Calculated properties

| crystal | space group | functional | optical birefringence | refractive index | experiment |
|---|---|---|---|---|---|
| Ba3NiO4 | R3c | HSE06, on the structure from r2SCAN, of the electrons alone, at long wavelengths | 0.069 | 1.979 | - |
| CsLuRb2Te3 | C2/m | HSEsol, of the electrons alone, at long wavelengths | 0.122 | 1.897 | - |
| Cu3Se3Y | R-3 | HSE06, of the electrons alone, at long wavelengths | 0.141 | 2.870 | - |
| MgTe4Zn3 | I-42m | HSEsol, of the electrons alone, at long wavelengths | 0.002 | 2.601 | - |
| GaLaTe2 | P21/m | r2SCANh, of the electrons alone, at long wavelengths | 0.316 | 3.580 | - |
| GeNiO3 | R-3 | HSE06, on the structure from r2SCAN, of the electrons alone, at long wavelengths | 0.003 | 2.015 | - |
| rutile O2Ti | P42/mnm | HSE06, of the electrons alone, at long wavelengths | 0.216 | 2.452 | size of the birefringence = 0.287 (rutile, mean value), refractive index = 2.903 (rutile, at 589 nm, higher of two principal indices) |
| kesterite Ag2GeS4Zn | I-4 | HSE06, of the electrons alone, at long wavelengths | 0.044 | 2.402 | - |
| berthierite (FeS4Sb2) | Pnma | HSE06, on the structure from r2SCAN, of the electrons alone, at long wavelengths | 0.570 | 3.095 | - |
| tetragonal BaO2 | I4/mmm | r2SCANh, of the electrons alone, at long wavelengths | 0.073 | 1.804 | refractive index = 1.85 (at 589 nm, greatest principal value) |
| rhombohedral Nb2O6Pb | R3m | r2SCANh, of the electrons alone, at long wavelengths | 0.003 | 2.279 | refractive index = 2.485 (changbaiite, at 589 nm, in the basal plane) |
| BaClN3 | P21/m | r2SCANh, of the electrons alone, at long wavelengths | 0.321 | 1.738 | - |
| O3PbRb2 | Cmc21 | r2SCANh, of the electrons alone, at long wavelengths | 0.204 | 1.816 | - |
| CaGe4O9 | C2 | r2SCAN, of the electrons alone, at long wavelengths | 0.033 | 1.815 | - |
| BaGe7N10 | Pc | r2SCAN, of the electrons alone, at long wavelengths | 0.044 | 2.170 | - |
| ErI6Li2Na | C2 | r2SCAN, of the electrons alone, at long wavelengths | 0.089 | 1.933 | - |
| Mg3Nb2O8 | Cmce | r2SCAN, of the electrons alone, at long wavelengths | 0.017 | 1.846 | - |
| InO9P3 | Cc | r2SCAN, of the electrons alone, at long wavelengths | 0.021 | 1.597 | - |
| TaNbO2N2 | P21 | r2SCAN, of the electrons alone, at long wavelengths | 0.303 | 2.941 | - |
| BaGa2Se6Si | P1 | r2SCANh, of the electrons alone, at long wavelengths | 0.077 | 2.408 | - |
| Al2Ca3O6 | I4/mmm | PBE0, of the electrons alone, at long wavelengths | 0.021 | 1.796 | Al2Ca3O6 (cubic, Pa-3): refractive index = 1.71 (at 589 nm, light microscopy) |
| LiMnO4Ti | C2/c | HSE06, on the structure from r2SCAN, of the electrons alone, at long wavelengths | 0.184 | 2.095 | - |
| AlIn3Sb4 | P-43m | HSEsol, of the electrons alone, at long wavelengths | 0.000 | 3.519 | - |
| O4SiZn2 | I-42d | r2SCAN, of the electrons alone, at long wavelengths | 0.021 | 1.794 | O4SiZn2 (willemite, R-3): size of the birefringence = 0.03 (at 589 nm), refractive index = 1.691 (at 589 nm) |